Computed values

| compound | case | method | remark | segregation energy relative to a substitutional site in bulk NiSi (negative = favorable segregation) [eV] |
|---|---|---|---|---|
| Ni-site Cl at the (110) twin boundary in NiSi (MnP structure type) | solute replacing Ni at 2.7 Å from the GB plane, coverage of 1 atom per 0.68 nm² | r²SCAN | not checked against measurements | -0.70 |